First-principles data

TmCrB4 [Pbam] was studied in HSE06 hybrid DFT (remark: 4f levels left out), where its computed band gap equals 0.0 eV.

Within r2SCANh, CaMg2Ga2N4 [Cm] is found to have a computed band gap of 2.9 eV.